the gas-phase abstraction reaction of HfI4 with SiCl3 to give HfI3 and SiCl3I was studied in ωB97X-D3(BJ), where its Hirshfeld partial charge on the Hf atom of the first product equals 0.37 e, its Si-I distance (new bond, second product) equals 2.39 angstrom, its Mayer bond index for the Si-I bond formed in the second product equals 1.24 and its q(Si) (Hirshfeld, second product) equals 0.29 e.